| crystal | case | method | remark | result |
|---|---|---|---|---|
| gas-phase reaction SiMe2Cl2 + H2O → SiMe2Cl(OH) + HCl | - | transition-state theory on CCSD(T)//PBE0-D3(BJ) | not checked against measurements; the barrier from the reactants' complex may be much higher | log10 of the pseudo-first-order rate coefficient (s⁻¹) at 200 °C under 100 Pa of the co-reactant -5.8; log10 of the pseudo-first-order rate coefficient (s⁻¹) at 300 °C under 100 Pa of the co-reactant -4.4; log10 of the pseudo-first-order rate coefficient (s⁻¹) at 400 °C under 100 Pa of the co-reactant -3.4 |
| gas-phase reaction Rh(acac)3 + H2 → RhH(acac)2 + Hacac | acac: acetylacetonato | transition-state theory on PBE0-D3(BJ) | not checked against measurements; oxidative addition wasn't searched | log10 of the pseudo-first-order rate coefficient (s⁻¹) at 200 °C under 100 Pa of the co-reactant -12.2; log10 of the pseudo-first-order rate coefficient (s⁻¹) at 300 °C under 100 Pa of the co-reactant -9.0; log10 of the pseudo-first-order rate coefficient (s⁻¹) at 400 °C under 100 Pa of the co-reactant -6.9 |
| gas-phase reaction AlMeCl2 + H2O → AlMeCl(OH) + HCl | - | transition-state theory on CCSD(T)//ωB97M-V | not checked against measurements; the saddle lies below the separated products; the reactants first form a complex; the barrier from the reactants' complex may be much higher | log10 of the pseudo-first-order rate coefficient (s⁻¹) at 200 °C under 100 Pa of the co-reactant 3.0; log10 of the pseudo-first-order rate coefficient (s⁻¹) at 300 °C under 100 Pa of the co-reactant 2.9; log10 of the pseudo-first-order rate coefficient (s⁻¹) at 400 °C under 100 Pa of the co-reactant 2.9 |
| gas-phase reaction Al(tBu)3 + H2O → Al(tBu)2(OH) + isobutane | - | transition-state theory on CCSD(T)//PBE0-D3(BJ) | not checked against measurements; the reactants first form a complex; the barrier from the reactants' complex may be much higher | log10 of the pseudo-first-order rate coefficient (s⁻¹) at 200 °C under 100 Pa of the co-reactant 3.4; log10 of the pseudo-first-order rate coefficient (s⁻¹) at 300 °C under 100 Pa of the co-reactant 3.2; log10 of the pseudo-first-order rate coefficient (s⁻¹) at 400 °C under 100 Pa of the co-reactant 3.1 |
| gas-phase reaction Zr(OiPr)4 + HF → ZrF(OiPr)3 + iPrOH | - | transition-state theory on r2SCAN-D4//PBE0-D3(BJ) | not checked against measurements; the saddle lies below the separated products; the reactants first form a complex; the barrier from the reactants' complex may be much higher; at the collision or kT/h limit | log10 of the pseudo-first-order rate coefficient (s⁻¹) at 200 °C under 100 Pa of the co-reactant 6.9 |
| gas-phase reaction SiMe3Cl + HF → SiMe3F + HCl | - | transition-state theory on ωB97M(2)//PBE0-D3(BJ) | not checked against measurements; the barrier from the reactants' complex may be much higher | log10 of the pseudo-first-order rate coefficient (s⁻¹) at 200 °C under 100 Pa of the co-reactant -9.8; log10 of the pseudo-first-order rate coefficient (s⁻¹) at 300 °C under 100 Pa of the co-reactant -7.6; log10 of the pseudo-first-order rate coefficient (s⁻¹) at 400 °C under 100 Pa of the co-reactant -6.0 |
| gas-phase reaction La(iPr-fmd)3 + H2O → La(OH)(iPr-fmd)2 + HiPr-fmd | iPr-fmd: N,N'-diisopropylformamidinato | transition-state theory on ωB97M-V//PBE0-D3(BJ) | not checked against measurements; the saddle lies below the separated products; the reactants first form a complex; the barrier from the reactants' complex may be much higher; at the collision or kT/h limit | log10 of the pseudo-first-order rate coefficient (s⁻¹) at 300 °C under 100 Pa of the co-reactant 6.9 |
| gas-phase reaction Sn(NEtMe)4 + NH3 → Sn(NH2)(NEtMe)3 + HNEtMe | - | transition-state theory on ωB97M-V//PBE0-D3(BJ) | not checked against measurements; the barrier from the reactants' complex may be much higher | log10 of the pseudo-first-order rate coefficient (s⁻¹) at 200 °C under 100 Pa of the co-reactant -3.2; log10 of the pseudo-first-order rate coefficient (s⁻¹) at 300 °C under 100 Pa of the co-reactant -2.3; log10 of the pseudo-first-order rate coefficient (s⁻¹) at 400 °C under 100 Pa of the co-reactant -1.7 |
| gas-phase reaction AlMeCl2 + HF → AlMeFCl + HCl | - | transition-state theory on r2SCAN-D4//PBE0-D3(BJ) | not checked against measurements; the saddle lies below the separated products; the reactants first form a complex; the barrier from the reactants' complex may be much higher; at the collision or kT/h limit | log10 of the pseudo-first-order rate coefficient (s⁻¹) at 200 °C under 100 Pa of the co-reactant 7.0; log10 of the pseudo-first-order rate coefficient (s⁻¹) at 300 °C under 100 Pa of the co-reactant 6.9; log10 of the pseudo-first-order rate coefficient (s⁻¹) at 400 °C under 100 Pa of the co-reactant 6.9 |
| gas-phase reaction ZrEt4 + H2S → ZrEt3(SH) + C2H6 | - | transition-state theory on ωB97M-V//PBE0-D3(BJ) | not checked against measurements; the barrier from the reactants' complex may be much higher | log10 of the pseudo-first-order rate coefficient (s⁻¹) at 200 °C under 100 Pa of the co-reactant 0.2; log10 of the pseudo-first-order rate coefficient (s⁻¹) at 300 °C under 100 Pa of the co-reactant 0.4; log10 of the pseudo-first-order rate coefficient (s⁻¹) at 400 °C under 100 Pa of the co-reactant 0.6 |
| gas-phase reaction Si(nPr)Cl3 + NH3 → Si(nPr)Cl2(NH2) + HCl | - | transition-state theory on CCSD(T)//PBE0-D3(BJ) | not checked against measurements; the barrier from the reactants' complex may be much higher | log10 of the pseudo-first-order rate coefficient (s⁻¹) at 200 °C under 100 Pa of the co-reactant -4.7; log10 of the pseudo-first-order rate coefficient (s⁻¹) at 300 °C under 100 Pa of the co-reactant -3.5; log10 of the pseudo-first-order rate coefficient (s⁻¹) at 400 °C under 100 Pa of the co-reactant -2.7 |
| gas-phase reaction SiPh(OMe)3 + H2O → SiPh(OH)(OMe)2 + MeOH | - | transition-state theory on r2SCAN-D4//PBE0-D3(BJ) | not checked against measurements; the barrier from the reactants' complex may be much higher | log10 of the pseudo-first-order rate coefficient (s⁻¹) at 200 °C under 100 Pa of the co-reactant -8.3; log10 of the pseudo-first-order rate coefficient (s⁻¹) at 300 °C under 100 Pa of the co-reactant -6.6; log10 of the pseudo-first-order rate coefficient (s⁻¹) at 400 °C under 100 Pa of the co-reactant -5.4 |
| gas-phase reaction SiH3(NSi2H6) + NH3 → SiH2(NH2)(NSi2H6) + H2 | NSi2H6: disilylamido | transition-state theory on ωB97M(2)//PBE0-D3(BJ) | not checked against measurements; the barrier from the reactants' complex may be much higher | log10 of the pseudo-first-order rate coefficient (s⁻¹) at 200 °C under 100 Pa of the co-reactant -14.4; log10 of the pseudo-first-order rate coefficient (s⁻¹) at 300 °C under 100 Pa of the co-reactant -11.5; log10 of the pseudo-first-order rate coefficient (s⁻¹) at 400 °C under 100 Pa of the co-reactant -9.4 |
| gas-phase reaction Zn(NEtMe)2 + H2O → Zn(NEtMe)(OH) + HNEtMe | - | transition-state theory on ωB97M-V//PBE0-D3(BJ) | not checked against measurements; the saddle lies below the separated products; the reactants first form a complex; the barrier from the reactants' complex may be much higher | log10 of the pseudo-first-order rate coefficient (s⁻¹) at 200 °C under 100 Pa of the co-reactant 4.7; log10 of the pseudo-first-order rate coefficient (s⁻¹) at 300 °C under 100 Pa of the co-reactant 4.3; log10 of the pseudo-first-order rate coefficient (s⁻¹) at 400 °C under 100 Pa of the co-reactant 4.0 |
| gas-phase reaction Ba(dmap)2 + H2O → Ba(OH)(dmap) + Hdmap | dmap: 1-dimethylamino-2-propoxo | transition-state theory on r2SCAN-D4//PBE0-D3(BJ) | not checked against measurements; the saddle lies below the separated products; the reactants first form a complex; the barrier from the reactants' complex may be much higher; at the collision or kT/h limit | log10 of the pseudo-first-order rate coefficient (s⁻¹) at 400 °C under 100 Pa of the co-reactant 6.9 |
| gas-phase reaction TiCp2Me2 + H2 → TiCpHMe2 + CpH | - | transition-state theory on CCSD(T)//PBE0-D3(BJ) | not checked against measurements | log10 of the pseudo-first-order rate coefficient (s⁻¹) at 200 °C under 100 Pa of the co-reactant -19.8; log10 of the pseudo-first-order rate coefficient (s⁻¹) at 300 °C under 100 Pa of the co-reactant -15.5; log10 of the pseudo-first-order rate coefficient (s⁻¹) at 400 °C under 100 Pa of the co-reactant -12.4 |
| gas-phase reaction InEt3 + HF → InEt2F + C2H6 | - | transition-state theory on PBE0-D3(BJ) | not checked against measurements; the reactants first form a complex; the barrier from the reactants' complex may be much higher | log10 of the pseudo-first-order rate coefficient (s⁻¹) at 200 °C under 100 Pa of the co-reactant 3.3; log10 of the pseudo-first-order rate coefficient (s⁻¹) at 300 °C under 100 Pa of the co-reactant 3.2; log10 of the pseudo-first-order rate coefficient (s⁻¹) at 400 °C under 100 Pa of the co-reactant 3.1 |
| gas-phase reaction IrCl(CO)2 + NH3 → Ir(NH2)(CO)2 + HCl | - | transition-state theory on r2SCAN-D4//PBE0-D3(BJ) | not checked against measurements; the saddle lies below the separated products; a lower saddle may have been missed; the barrier from the reactants' complex may be much higher | log10 of the pseudo-first-order rate coefficient (s⁻¹) at 200 °C under 100 Pa of the co-reactant -2.4; log10 of the pseudo-first-order rate coefficient (s⁻¹) at 300 °C under 100 Pa of the co-reactant -1.6; log10 of the pseudo-first-order rate coefficient (s⁻¹) at 400 °C under 100 Pa of the co-reactant -0.9 |
| gas-phase reaction Ir(acac)3 + HF → IrF(acac)2 + Hacac | acac: acetylacetonato | transition-state theory on PBE0-D3(BJ) | not checked against measurements; the saddle lies below the separated products; the barrier from the reactants' complex may be much higher | log10 of the pseudo-first-order rate coefficient (s⁻¹) at 200 °C under 100 Pa of the co-reactant -9.2; log10 of the pseudo-first-order rate coefficient (s⁻¹) at 300 °C under 100 Pa of the co-reactant -7.0; log10 of the pseudo-first-order rate coefficient (s⁻¹) at 400 °C under 100 Pa of the co-reactant -5.4 |
| gas-phase reaction OsCp2 + H2O → OsCp(OH) + CpH | - | transition-state theory on PBE0-D3(BJ) | not checked against measurements; the saddle lies below the separated products; the barrier from the reactants' complex may be much higher | log10 of the pseudo-first-order rate coefficient (s⁻¹) at 200 °C under 100 Pa of the co-reactant -19.7; log10 of the pseudo-first-order rate coefficient (s⁻¹) at 300 °C under 100 Pa of the co-reactant -15.7; log10 of the pseudo-first-order rate coefficient (s⁻¹) at 400 °C under 100 Pa of the co-reactant -12.8 |
| gas-phase reaction RhF3 + SiH4 → RhHF2 + SiH3F | - | transition-state theory on ωB97M-V | not checked against measurements; the reactants first form a complex; oxidative addition wasn't searched; at the collision or kT/h limit | log10 of the pseudo-first-order rate coefficient (s⁻¹) at 400 °C under 100 Pa of the co-reactant 6.8 |
| gas-phase reaction RhI3 + NH3 → RhI2(NH2) + HI | - | transition-state theory on ωB97M-V//PBE0-D3(BJ) | not checked against measurements; the saddle lies below the separated products; a ground state's spin is unsure; the barrier from the reactants' complex may be much higher | log10 of the pseudo-first-order rate coefficient (s⁻¹) at 200 °C under 100 Pa of the co-reactant -3.6; log10 of the pseudo-first-order rate coefficient (s⁻¹) at 300 °C under 100 Pa of the co-reactant -2.4; log10 of the pseudo-first-order rate coefficient (s⁻¹) at 400 °C under 100 Pa of the co-reactant -1.5 |
| gas-phase reaction Ti(NMe2)4 + H2O → Ti(NMe2)3(OH) + HNMe2 | - | transition-state theory on CCSD(T)//PBE0-D3(BJ) | not checked against measurements; the barrier from the reactants' complex may be much higher | log10 of the pseudo-first-order rate coefficient (s⁻¹) at 200 °C under 100 Pa of the co-reactant 1.4; log10 of the pseudo-first-order rate coefficient (s⁻¹) at 300 °C under 100 Pa of the co-reactant 1.6; log10 of the pseudo-first-order rate coefficient (s⁻¹) at 400 °C under 100 Pa of the co-reactant 1.7 |
| gas-phase reaction Y(OMe)3 + NH3 → Y(NH2)(OMe)2 + MeOH | - | transition-state theory on ωB97M(2)//ωB97M-V | not checked against measurements; the saddle lies below the separated products; the reactants first form a complex; the barrier from the reactants' complex may be much higher | log10 of the pseudo-first-order rate coefficient (s⁻¹) at 200 °C under 100 Pa of the co-reactant -2.0; log10 of the pseudo-first-order rate coefficient (s⁻¹) at 300 °C under 100 Pa of the co-reactant -0.4; log10 of the pseudo-first-order rate coefficient (s⁻¹) at 400 °C under 100 Pa of the co-reactant 0.7 |